Computed values

crystal	symmetry	system	method	work function Φ [eV]
hexagonal erbium disilicide	-	(0001) slab, Er termination above 2 Si	DFT (r2SCAN)	3.70
orthorhombic CuLa₂Ge₆	Amm2, orthorhombic	(001) slab, La termination above Ge, Ge, La and Cu	DFT (r2SCAN)	2.47